At the PBEsol+DMFT level, Co₂Ge₂Y [I4/mmm] shows a largest screened d-shell local moment in the paramagnetic phase of 0.202 μ_B, a maximum short-time (τ = 0) d-shell moment of 1.412 μ_B and a quasiparticle mass renormalization of 1.333.
According to PBEsol+DMFT, a neutral vacancy on the Fe sublattice in AsFe₃ [Pm3̄n] (32-atom supercell) has a largest screened d-shell local moment in the paramagnetic phase of 2.059 μ_B and a maximum short-time (τ = 0) d-shell moment of 2.473 μ_B.